| compound | space group | case | method | calculated bandgap [eV] |
|---|---|---|---|---|
| AgCuGa2O4 | P-6m2 | -2.4% biaxial strain in the (0001) plane | r2SCAN meta-GGA | 0.62 |